Computed values

r2SCAN predicts that monoclinic Sr2RuO5 in No. 15 has a density of 5.60 g/cm³, an energy above competing phases of -2 meV/atom and a cohesive energy of 5.19 eV/atom.